DFT results

ωB97M-V//ωB97X-D3(BJ) run on gaseous BBrI, name: bromoiodoboron finished: B 2s AO contribution to the excess-electron MO (optimized anion) = 37 %, B 2p AO contribution to the excess-electron MO (optimized anion) = 26 %, I 5p AO contribution to the excess-electron MO (optimized anion) = 20 %, Br 4p AO contribution to the excess-electron MO (optimized anion) = 12 %, contribution from outside the free atoms' occupied shells to the extra electron's orbital in the optimised anion = 5 %, r.m.s. radius of the attached electron's orbital in the geometry-optimised anion = 2.0 Å
r2SCAN run on tetragonal HfO₂, Si in an interstitial position (remark: this charge state isn't settled) finished: Si–O nearest-neighbour bond length for charge +4 = 1.73 Å, Si–O nearest-neighbour bond length for charge -2 = 1.80 Å
r2SCAN run on B substituted at the Ti position in non-crystalline Ti₄₂C₁₇N₄₁, average over sites (remark: not checked against measurements; a learned potential made the glass) finished: substitutional formation energy referenced to bulk B and bulk Ti = 2.72 eV
r2SCAN run on w-ZnO with 2.08% Se on the anion sublattice, σ = 0, Zn₄₈O₄₇Se supercell, monodomain (remark: not checked against measurements) finished: second-order elastic constant C11 = 205 GPa, second-order elastic constant C12 = 125 GPa, second-order elastic constant C13 = 110 GPa, second-order elastic constant C33 = 217 GPa, second-order elastic constant C44 = 38 GPa
HSE06 on r²SCAN geometries run on Ga-Zn-O in the amorphous phase (Ga:Zn at. ratio 1:1), Ga atom (neighbours O at 1.78, 1.84 and 1.85 Å; H at 1.67 Å; nearest metal Ga at 2.76 Å; 1.67 Å from the defect) at an O vacancy holding one H (charge +1; as H on metal; the missing O was bonded to 3 Ga; nearest metals Ga at 1.7 Å, Ga at 2.0 Å, Ga at 2.7 Å, Zn at 3.2 Å and Zn at 3.2 Å) (remark: such values missed their lab check; a learned potential made the glass) finished: gallium-71 quadrupolar coupling C_Q = 20.9 MHz, electric field gradient asymmetry parameter = 0.89
r²SCAN + transition-state theory with a kT/h prefactor run on defect-free O site near the all-amorphous interface of HfO₂ on In₃GaZn₂O₈, 4.0 Å into the amorphous In3GaZn2O8 from interface 1, total charge +1, reaction: O-H → H on another O, sought towards the channel's middle (remark: one path at one site in one model; not checked against measurements) finished: log10 kf (kf in s⁻¹, ZPE-corrected) at 125 °C = 11.0, log10 kf (kf in s⁻¹, ZPE-corrected) at 400 °C = 12.0
HSE06 run on MgO, Ga at the Mg position, most stable geometry for each charge state (remark: not checked against measurements) finished: one third of the trace of the isotropic elastic dipole tensor, Tr(P)/3, in the -1 charge state with the Fermi energy at the valence-band edge (positive if the defect expands the lattice) = 15.3 eV
harmonic transition-state theory on optB88-vdW//rev-vdW-DF2 run on elementary step MoO(NH)(OH)Cl* → MoO(OH)Cl* + NH* on the Mo/N termination of β-Mo₂N(001) (remark: the same calculation in rev-vdW-DF2 missed its lab check on barriers) finished: log10 k_fwd (s⁻¹) at 200 °C = -1.8, log10 k_fwd (s⁻¹) at 300 °C = 0.8, log10 k_fwd (s⁻¹) at 400 °C = 2.6, log₁₀(k_−1/s⁻¹), reverse step, per site with θ = 1 for each reacting adsorbate, T = 300 °C = 2.5
ωB97M-V//r²SCAN+rVV10 with a CCSD(T) cluster correction run on alpha-cristobalite SiO₂ (101) surface, single silanol coverage 4.9 /nm², reaction O-SiH2I* + H2O + H2O → O-SiH2(OH)* + HI + H2O (co-reactant's ligand exchange; following O-H* + SiH2I2 → O-SiH2I* + HI; the grafted Si is bonded to one O of the surface), lateral cell area of 1.63 nm² (remark: not checked against measurements) finished: energy of co-adsorbing both molecules ahead of reaction (negative when bound) = -1.19 eV, reaction energy ΔE, separated reactants → separated products = -0.11 eV, E(adsorbed products) − E(separated reactants), before desorption = -1.12 eV, ΔE_des for release of both gas-phase products = 1.01 eV
ωB97M-V/SMD//B3LYP-D4 run on aqueous-phase HOCl oxidation of the SiH₂(SiH₃)-SiH₃ cluster model of Si at its Si-Si bond, single-step oxidation in 1 M etchant, 3 extra water molecules treated explicitly (remark: this method missed its lab check) finished: activation free energy at 25 °C (largest rise from the reactants or any earlier minimum) = 113.8 kJ/mol, log10 of the reaction rate per bond in 1/s from the Eyring equation at 25 °C with 1 M etchant = -7.1, log10 of the dilute-limit bimolecular TST rate constant per bond in M⁻¹ s⁻¹ at 25 °C = -7.1
r²SCAN+rVV10 run on a parallel bilayer of HfSe2 in AbC CaB stacking, sites lettered from the bottom, anions in capitals (remark: not checked against measurements) finished: interlayer sliding energy measured from the AbC AbC registry = 81.68 meV per unit cell, interlayer distance between facing atomic planes = 3.737 Å
r²SCAN+rVV10 run on Ru(0001)-p(2×2)-O (θ = 1/4, hcp sites), O atom (bonded to 3 Ru of the surface) of reacted N2O (split into N2 (on Ru) and O (on Ru)), adsorption density 0.99 nm⁻² (remark: other products may be lower) finished: shortest O–Ru_surf bond distance = 1.96 Å, O-Ru bond length to surface (max) = 2.01 Å, height h above the top non-H atom of the adsorbate-free slab = 0.1 Å